Simulation summary

At the r2SCAN level, W2Ti (Cmmm) (on the lattice of W2Mo) shows an electron-phonon coupling constant λ of 0.656 and an electrons' mean free path at 300 K of 4.486 nm. According to PBEsol, MgRuIrGa (F-43m) (on the lattice of MgRuIrSn) has an electron-phonon coupling constant λ of 0.769 and an electrons' mean free path at 300 K of 3.148 nm. According to r2SCAN, Mo (Im3̄m, #229) (remark: doubtful: two programs disagree under PBEsol) has an electron-phonon coupling constant λ of 0.420. Experimentally, it has an electron–phonon coupling constant of 0.41 (bcc, by McMillan's formula, from McMillan equation with mu* = 0.13). According to r2SCAN, LaCu₄Ga (Cmmm, #65) has an electron-phonon coupling constant λ of 0.430 and an electrons' mean free path at 300 K of 6.210 nm. According to PBEsol, V₂Pd (Fd3̄m, #227) (remark: doubtful) has an electron-phonon coupling constant λ of 1.014 and an electrons' mean free path at 300 K of 1.405 nm. According to PBEsol, La2AgAu (Amm2) (remark: doubtful) has an electron-phonon coupling constant λ of 0.431. According to PBEsol, VWIrPt (Pmmm, #47) (using the VWIrNi cell parameters) has an electron-phonon coupling constant λ of 0.298 and an electrons' mean free path at 300 K of 12.27 nm. According to r2SCAN, Mo₅RuRhAl (Pmm2, #25) has an electron-phonon coupling constant λ of 0.436 and an electrons' mean free path at 300 K of 4.936 nm. At the PBEsol level, TaZrCN (Pmm2, #25) (using the HfZrCN cell parameters) shows an electron-phonon coupling constant λ of 0.319 and an electrons' mean free path at 300 K of 9.878 nm. At the r2SCAN level, ScAuCu (Cmcm, #63) shows an electron-phonon coupling constant λ of 0.262 and an electrons' mean free path at 300 K of 10.12 nm. According to PBEsol, Ta₃Ru (Immm, #71) has an electron-phonon coupling constant λ of 0.368 and an electrons' mean free path at 300 K of 10.22 nm. At the r2SCAN level, V₃W₅ (Im3̄m, #229) (using the Nb₃W₅ cell parameters) shows an electron-phonon coupling constant λ of 0.269 and an electrons' mean free path at 300 K of 11.42 nm. At the r2SCAN level, Sc₂TiS₄ (Cmmm, #65) (remark: doubtful: a missing or small moment may come from starting with too little spin, or none) shows an electron-phonon coupling constant λ of 0.464 and an electrons' mean free path at 300 K of 3.264 nm. According to r2SCAN, Ta₂C (Pnnm, #58) has an electron-phonon coupling constant λ of 0.220 and an electrons' mean free path at 300 K of 12.32 nm. At the PBEsol level, Mg3Ca (Fm-3m) (on the lattice of Mg3La) shows an electron-phonon coupling constant λ of 0.308 and an electrons' mean free path at 300 K of 11.04 nm. At the r2SCAN level, TiMo7 (Cmmm) shows an electron-phonon coupling constant λ of 0.239 and an electrons' mean free path at 300 K of 18.18 nm. According to r2SCAN, PtTiGeSi (Pmn2₁, #31) has an electron-phonon coupling constant λ of 0.305 and an electrons' mean free path at 300 K of 5.067 nm. At the r2SCAN level, W3Mo (Cmcm) shows an electron-phonon coupling constant λ of 0.289 and an electrons' mean free path at 300 K of 16.61 nm. According to r2SCAN, TiRu7 (Cmm2) has an electron-phonon coupling constant λ of 0.760 and an electrons' mean free path at 300 K of 3.479 nm. At the r2SCAN level, Mg₂Sc₆N (Fm3̄m, #225) (remark: doubtful) shows an electron-phonon coupling constant λ of 0.194 and an electrons' mean free path at 300 K of 6.162 nm. At the r2SCAN level, TaW₂ (Cmme, #67) shows an electron-phonon coupling constant λ of 0.300 and an electrons' mean free path at 300 K of 13.88 nm. At the r2SCAN level, TiWAl (Cmcm) (on the lattice of VWAl) shows an electron-phonon coupling constant λ of 0.706 and an electrons' mean free path at 300 K of 3.499 nm. According to r2SCAN, TaIr (Pnma, #62) has an electron-phonon coupling constant λ of 0.413 and an electrons' mean free path at 300 K of 4.790 nm. According to r2SCAN, V₂NbCN₂ (Imm2, #44) has an electron-phonon coupling constant λ of 0.311 and an electrons' mean free path at 300 K of 7.355 nm. According to r2SCAN, Hf₂Ti₂CN₃ (Pmmm, #47) (using the Hf₂Zr₂CN₃ cell parameters) has an electron-phonon coupling constant λ of 0.674 and an electrons' mean free path at 300 K of 3.683 nm. At the PBEsol level, Pt₃Si (C2/m, #12) (remark: doubtful) shows an electron-phonon coupling constant λ of 0.118 and an electrons' mean free path at 300 K of 16.08 nm. At the PBEsol level, Ru₃Ir (Pmm2, #25) shows an electron-phonon coupling constant λ of 0.406 and an electrons' mean free path at 300 K of 8.096 nm. According to PBEsol, Ti₂AlN (P6₃/mmc, #194) (under +1.12% shear between [0001] and [112̄0]) has an electron-phonon coupling constant λ of 0.267 and an electrons' mean free path at 300 K of 8.551 nm. At the r2SCAN level, W₂NbSi₆ (Fmmm, #69) shows an electron-phonon coupling constant λ of 0.230 and an electrons' mean free path at 300 K of 12.40 nm. At the r2SCAN level, NbWRuC₃ (Amm2, #38) shows an electron-phonon coupling constant λ of 0.484 and an electrons' mean free path at 300 K of 4.694 nm. At the r2SCAN level, Heusler MgNi₂In (Fm3̄m, #225) (remark: doubtful: two programs disagree under PBEsol) shows an electron-phonon coupling constant λ of 0.254. At the PBEsol level, YTiB₄ (Immm, #71) (using the YZrB₄ cell parameters) shows an electron-phonon coupling constant λ of 0.310 and an electrons' mean free path at 300 K of 9.463 nm.